Computed values

When the complex formed by a tungsten substitutional on hafnium and a strontium substitutional on hafnium (W_{Hf}–Sr_{Hf}) in monoclinic HfO2 (P21/c) (charge +1, spin 1/2, about C1 symmetry, nucleus: Sr with 7 O at 2.33 to 2.47 Å, part of the defect, 2.37 Å from the atom with the most spin) is calculated with HSE06 (remark: this charge is never the stable one), the ⁸⁷Sr quadrupolar coupling constant CQ is -68.5 MHz, the η is 0.81, the atomic spin population (Voronoi partitioning) is 0.017 electrons, the s-orbital spin population in the atom's PAW sphere is 0.007 electrons, the atomic p spin population ρp (PAW sphere) is 0.010 electrons and the d-orbital spin population in the atom's PAW sphere is 0.009 electrons.
We ran PBEsol on HSE06 geometries on the complex formed by the hydrogen interstitial and an aluminum substitutional on titanium (H_{i}–Al_{Ti}) in tetragonal SrTiO3 (I4/mcm) (charge +1, spin 1/2, about C1 symmetry, nucleus: Sr with 1 H at 2.44 Å and 11 O at 2.54 to 2.87 Å, 2.85 Å from the atom with the most spin) (remark: some of the distortion may be the host's own; the sign means little, as η is near 1) and found that its ⁸⁷Sr quadrupolar coupling constant CQ is 13.7 MHz.
We ran PBEsol on HSE06 geometries on the complex formed by a tantalum substitutional on hafnium and a strontium substitutional on hafnium (Ta_{Hf}–Sr_{Hf}) in HfZrO4 (Pc) (polar orthorhombic phase, Hf and Zr in alternate (001) planes, charge 0, spin 1/2, about C1 symmetry, nucleus: Sr with 8 O at 2.32 to 3.05 Å, part of the defect, 2.33 Å from the atom with the most spin) (remark: this charge is never the stable one; the sign means little, as η is near 1) and found that its ⁸⁷Sr quadrupolar coupling constant CQ is -37.7 MHz.